First-principles data

1. InP (110) surface, otherwise clean, reaction Ga(C2H5)2* → GaC2H5* + H* + C2H4(g) (β-hydride elimination; the group's β H atom goes to a surface In atom that is bonded to its site) at two bonded surface atoms (In-H and P-Ga(C2H5)2), periodic surface cell, 1.47 nm²: r2SCAN+rVV10 d(H–In) at the TS (bond formed) 1.77 Å, R(C-H) in the transition-state geometry, bond broken 2.02 Å, R(Ga-C) in the transition-state geometry, shorter of the two bonds broken 2.28 Å, R(Ga-C) in the transition-state geometry, longer of the two bonds broken 3.11 Å, lower bound on the TS imaginary frequency 355 cm^-1